Q: What does one-shot HSE06 on r2SCAN+rVV10 orbitals and geometries give for a vacuum-separated ZrO₂ (001) slab containing 4 cation planes and constructed from the non-centrosymmetric orthorhombic structure (space group Pca2_1) (P along c, 1 F⁻ adsorbed on the P+ surface and 1 F substituting for O on the P− surface per 27 Å²) (remark: not checked against measurements; the k-mesh can miss a band edge)?
A: The ionization energy at the positive polar face is 7.00 eV, the VBM depth below the vacuum level of the negative polar face is 8.13 eV, the electron affinity of the positive polar surface is 2.24 eV, the EA (negative polar face) is 3.36 eV and the calculated energy gap (counting any surface states) is 4.77 eV.

Task: estimate the HSE06 on r2SCAN+rVV10 geometries result for a vacuum-separated HfO₂ (101) slab containing 8 cation planes and constructed from the non-centrosymmetric orthorhombic structure (space group Pca2_1) (polar c direction, ε∥ = +3% (biaxial), both faces bare) (remark: this method missed its lab check; it may have no barrier to the lower form; only metastable; the k-mesh can miss a band edge).
Answer: IP (bulk VBM, P⁺ surface) 6.50 eV and ionization energy from the bulk VBM at the negative polar surface 8.04 eV

Q: What does r2SCAN+rVV10 give for a free-standing (110) film of 8 cation layers cut from polar orthorhombic (Pca21) Hf0.5Zr0.5O2 (polar axis c, Hf and Zr in alternate planes, with 1 × (O replaced by 2 Cl) on each face per 37 Å² cell) (remark: the same calculation in HSE06 missed its lab check; the k-mesh can miss a band edge)?
A: The ionization energy (IE) from the bulk VBM to the mean vacuum level of the two faces is 8.88 eV.